{"formula": "MgAl₂Se₄ (magnesium aluminum selenide)", "sg": "I4̄2m", "xc": "r²SCAN+D3(BJ)-ATM", "static dielectric constant": 7.4}
{"formula": "Sr₃CaCl₈ (strontium calcium chloride)", "sg": "I4/mmm", "xc": "DFT (PBEsol)", "static dielectric constant": 8.5}
{"formula": "K₂CdZrO₄ (potassium cadmium zirconium oxide)", "sg": "I4̄", "xc": "DFT (PBEsol)", "static dielectric constant": 8.7}
{"formula": "Ra₂LaSbO₆", "sg": "R3̄", "case": "+0.75% uniaxial strain along [11-20]", "xc": "r2SCAN meta-GGA", "static dielectric constant": 24.4}
{"formula": "CdZn₃S₃Se", "sg": "Pmm2", "xc": "r²SCAN+D3(BJ)", "static dielectric constant": 8.9}
{"formula": "LiTaN2", "sg": "I-42d", "xc": "DFT (PBEsol)", "static dielectric constant": 11.2}
{"formula": "delafossite ScCuO₂", "sg": "R3̄m", "case": "-2.4% uniaxial strain along [1-100]", "xc": "DFT (PBEsol)", "static dielectric constant": 13.4}
{"formula": "NaLiCuPS4", "sg": "I-4", "case": "+1.6% biaxial strain in the (001) plane", "xc": "r²SCAN+D3(BJ)", "static dielectric constant": 8.7}